First-principles data

| Compound | Case | Theory | Remark | Segregation energy from a substitutional site in bulk NiAl (negative if bound) (most stable site) [eV] |
|---|---|---|---|---|
| S substituting for Ni at the Σ3 (112)[1-10] symmetric tilt grain boundary in NiAl with the CsCl structure | Γ = 1/0.80 atoms/nm² | PBEsol | not checked against measurements | -0.70 |